Simulation summary

LiF (lithium fluoride) in Fm3̄m, +1% biaxial strain in the (111) plane, other dimensions held; GGA-PBE (remark: doubtful); hole eff. mass (directional harmonic avg.) 2.485 m₀
Cu₃Sc₂GaO₆ in C2/m; LDA (remark: doubtful); hole eff. mass (directional harmonic avg.) 3.272 m₀
CaCN₂ (calcium cyanamide) in R3̄m, at 2 GPa; GGA-PBE; hole eff. mass (directional harmonic avg.) 0.847 m₀
rock salt potassium bromide; GGA-PBEsol; hole eff. mass (directional harmonic avg.) 1.245 m₀; Hill shear modulus 8.30 GPa; modulus of elasticity (Hill average) 21.23 GPa; elastic stiffness coefficient c11 38.49 GPa; elastic stiffness coefficient c12 4.77 GPa; elastic stiffness coefficient c44 4.94 GPa [experiment: shear modulus = 8 GPa (polycrystal, 97% dense), Young's modulus = 27 GPa, C11 = 35 GPa (single crystal, 298 K, adiabatic), C12 = 5.8 GPa (NaCl type, single crystal, 298 K, adiabatic), C44 = 5.07 GPa (cubic, single crystal, 298 K)]
fluorite cadmium fluoride in Fm3̄m, on the lattice of CaF2; GLLB-SC; hole eff. mass (directional harmonic avg.) 3.346 m₀
B1 calcium selenide, -3% biaxial strain in the (001) plane; GGA-PBE; hole eff. mass (directional harmonic avg.) 0.374 m₀
BeCdSSe in P3m1; optB86b-vdW; hole eff. mass (directional harmonic avg.) 0.355 m₀; Hill shear modulus 23.82 GPa; modulus of elasticity (Hill average) 63.19 GPa; elastic stiffness coefficient c11 80.36 GPa; elastic stiffness coefficient c12 42.95 GPa
ScInN₂ in R3̄m; vdW-DF2 (remark: doubtful); hole eff. mass (directional harmonic avg.) 0.463 m₀